Calculated properties

MgCu2WO6 (R3) by PET-OMat-S (machine-learned potential) => shear modulus (Hill average) 44.65 GPa, Young's modulus (Hill average) 120.8 GPa, elastic constant C11 212.3 GPa, elastic constant C12 125.0 GPa, elastic constant C13 87.84 GPa, elastic constant C33 213.4 GPa
HfIr2Cu (I4/mmm) by PET-OMat-S (machine-learned potential) => bulk modulus 210 GPa
Ta2NbIr (Fm-3m) by GW (G₀W₀@PBEsol) => density of states within about 0.2 eV of the Fermi level 0.345 states/eV per atom, mean Fermi velocity 3.143 10⁵ m/s
Li4CuAsBrCl (Imm2) by HSE06 => calculated smallest direct gap 1.998 eV